{"formula": "CuCN", "sg": "P6mm", "case": "-1.2% biaxial strain in the (11-20) plane", "xc": "BLYP", "remark": "doubtful: it relaxed to a cell whose proportions differ from the given one's by over 8%", "harmonic average of the effective mass of holes over crystal directions [m_0]": 3.089, "strain energy [meV/atom]": 4.587, "average of the two in-plane principal stresses (tension taken as positive) [GPa]": -3.233}
{"formula": "K4Au2PBi", "sg": "Amm2", "case": "+1% uniaxial strain along [100]", "xc": "PBEsol", "remark": "doubtful", "harmonic average of the effective mass of holes over crystal directions [m_0]": 1.126}
{"formula": "Ba2LaTaO6", "sg": "R-3", "case": "+0.75% uniaxial strain along [1-100]", "xc": "AM05", "remark": "doubtful", "harmonic average of the effective mass of holes over crystal directions [m_0]": 1.666}
{"formula": "AuInGeSe2S2", "sg": "C2", "case": "+1.6% uniaxial strain along [100], other dimensions held", "xc": "r2SCAN", "remark": "doubtful", "harmonic average of the effective mass of holes over crystal directions [m_0]": 1.256}